First-principles data

Formula  Space group  System  Functional  Remark  Result
Sn₄Si₄C₅Ge₃  P3m1  -  DFT-r2SCAN  -  density of states within about 0.4 eV of the Fermi level 0.171 states/eV per atom
HfTaFe4  P63mc  +1.5% biaxial strain in the (0001) plane  DFT (LDA)  -  density of states within about 0.4 eV of the Fermi level 1.273 states/eV per atom; spin polarisation near the Fermi level -10.38 %; largest spin moment on one atom 1.457 μB
TlTi5S8  C2/m  +2.4% biaxial strain in the (001) plane, other dimensions held  optB88-vdW  -  density of states within about 0.4 eV of the Fermi level 0.703 states/eV per atom
lithium indium iron oxide LiInFe₄O₈  F4̄3m  -  DFT-PBEsol  not the ground state; doubtful: the average over energy may be far from the value at the Fermi level itself, and can even change the other way  density of states within about 0.4 eV of the Fermi level 0.908 states/eV per atom; spin polarisation near the Fermi level -5.33 %
intermetallic MnFe₂Pt₄Ni₅  Pmmm  +2% uniaxial strain along [100]  DFT-r2SCAN  -  density of states within about 0.4 eV of the Fermi level 0.569 states/eV per atom; spin polarisation near the Fermi level -38.12 %; largest spin moment on one atom 3.813 μB
TaMoS₂Se₂  P3m1  -1.5% biaxial strain in the (0001) plane  rev-vdW-DF2  -  density of states within about 0.4 eV of the Fermi level 0.358 states/eV per atom; energy relative to the unstrained cell 7.054 meV/atom; mean in-plane stress, positive in tension -3.768 GPa
calcium zirconium rhodium silicide CaZrRh₆Si₄  P6/mmm  -  DFT-PBEsol  doubtful  density of states within about 0.4 eV of the Fermi level 0.369 states/eV per atom
tantalum niobium carbide Ta₃NbC₄  Pmmm  -  DFT (LDA)  -  density of states within about 0.4 eV of the Fermi level 0.321 states/eV per atom
intermetallic BaHfNi₄Al₆  P6/mmm  +2.4% biaxial strain in the (0001) plane  DFT-PBE  -  density of states within about 0.4 eV of the Fermi level 0.641 states/eV per atom
manganese ruthenium platinum phosphide Mn₂RuPtP₂  Pmn2₁  -  DFT-r2SCAN  -  density of states within about 0.4 eV of the Fermi level 0.328 states/eV per atom; spin polarisation near the Fermi level -12.36 %; largest spin moment on one atom 3.387 μB
corundum-type V₂O₃  R3̄c  no spin  WC  doubtful  density of states within about 0.4 eV of the Fermi level 0.948 states/eV per atom
tin vanadium phosphide Sn₃V₃P₈  P6̄  at 1 GPa  DFT-PBEsol  -  density of states within about 0.4 eV of the Fermi level 0.603 states/eV per atom; spin polarisation near the Fermi level 12.64 %; largest spin moment on one atom 0.387 μB
neodymium vanadium oxide Nd₂V₂O₇  Fd3̄m  +3% biaxial strain in the (001) plane  DFT-PBEsol  doubtful  density of states within about 0.4 eV of the Fermi level 1.344 states/eV per atom; energy relative to the unstrained cell 19.34 meV/atom
tungsten hafnium vanadium oxide WHfV₂O₈  Cmmm  -  DFT-PBE  -  density of states within about 0.4 eV of the Fermi level 0.476 states/eV per atom; spin polarisation near the Fermi level 74.52 %; largest spin moment on one atom 1.192 μB
V₂S₃Se  P6̄m2  +1.5% biaxial strain in the (0001) plane  PBE+D3(BJ)  -  density of states within about 0.4 eV of the Fermi level 0.482 states/eV per atom; spin polarisation near the Fermi level -20.74 %; largest spin moment on one atom 0.780 μB; energy relative to the unstrained cell 4.491 meV/atom; mean in-plane stress, positive in tension 2.990 GPa
intermetallic AuIn  P3m1  -3% biaxial strain in the (0001) plane  PBE+D3  -  density of states within about 0.4 eV of the Fermi level 0.338 states/eV per atom